M-O₄TaY (space group C2/c), H incorporated on the O sublattice (3-fold site), 1 in 16; DFT-PBEsol (remark: doubtful: differences from other cells or methods may come from unequal k-meshes, smearings or other settings); largest local magnetic moment (spin contribution): 0.286 Bohr magnetons
CrZn₄ (space group I4/m), (110) surface plane, 4.2 Å film; HSE12s (remark: doubtful: it includes the strain energy of another functional's geometry); surface energy σ: 1.0 J/m2
CdS₄Sc₂ thiospinel; DFT-PBEsol; a: 10.67 angstrom; ρ: 3.612 g cm⁻³; mean nearest-neighbour (NN) spacing: 2.519 angstrom; average distance between Cd and its 4 nearest neighbours: 2.501 angstrom; vs expt.: a = 10.733 Å (spinel)
Cl₄KOOs (space group C2/m), two-dimensional (2D) nanosheet, 1 layer; r2SCAN+D3(BJ); cleavage energy Ecl: 0.2 J/m2
C1b MnPtSn; PET-OMat-S (machine-learned potential); longitudinal wave velocity of the polycrystalline aggregate: 3.709 km s⁻¹; vt (polycrystal): 1.508 km s⁻¹; ΘD (elastic): 187.4 K
BaCaH₂Mg₂P₂ (space group Imma); PET-OMat-S (machine-learned potential); formation energy per atom: -0.8 eV per atom
PdIn (space group Pm-3m); DFT-r2SCAN; average DOS within approximately ±0.4 eV of the Fermi level: 0.317 states/eV per atom
Pd₇Rh₂ (space group P3̄1m), (101̄0) surface plane, 12.3 Å film; PET-MAD-S 1.6 (machine-learned potential); surface energy σ: 2.1 J/m2